ordered PtPdGe0.5Si1.5 (space group Pm, No. 6), (001) biaxial strain, ε = -2.4% / rev-vdW-DF2 / density of states within about 0.2 eV of the Fermi level 0.302 states/eV per atom
Ti4AlSiC2 (space group Pm, No. 6), at a pressure of 20 GPa / GGA-PBE / density of states within about 0.2 eV of the Fermi level 0.384 states/eV per atom
CoCu3 (space group Cmmm) / GGA-PBEsol / density of states within about 0.2 eV of the Fermi level 0.700 states/eV per atom / mean Fermi velocity 3.908 10⁵ m/s / spin polarisation near the Fermi level -51.50 % / largest spin moment on one atom 1.508 μB
Ge7C (space group P-43m), +3% biaxial strain in the (001) plane / GFN1-xTB (tight binding) / density of states within about 0.2 eV of the Fermi level 0.116 states/eV per atom / energy relative to the unstrained cell 14.31 meV/atom / mean in-plane stress, positive in tension 3.413 GPa
BaTi2SnS6 (space group P4/mmm, No. 123) / GGA-PBE / density of states within about 0.2 eV of the Fermi level 0.268 states/eV per atom
Y2Re4SiGeC2 (space group Amm2), -1.2% biaxial strain in the (001) plane / r²SCAN (remark: doubtful: the average over energy may be far from the value at the Fermi level itself, and can even change the other way) / density of states within about 0.2 eV of the Fermi level 0.479 states/eV per atom
ordered Cd0.1Zn0.9 (space group Amm2, No. 38) / GGA-PBEsol (remark: doubtful: the k-mesh, or the interpolation on it, may be too coarse) / density of states within about 0.2 eV of the Fermi level 0.246 states/eV per atom
TiTaN2 (space group P3m1), +2.4% biaxial strain in the (0001) plane, other dimensions held / r²SCAN / density of states within about 0.2 eV of the Fermi level 0.673 states/eV per atom / mean Fermi velocity 2.845 10⁵ m/s / energy relative to the unstrained cell 19.48 meV/atom / mean in-plane stress, positive in tension 10.21 GPa